When La2AgCuO2Se2 (space group Pccm) is calculated with DFT-HSE06, the volume is 19.2 Å³ per atom.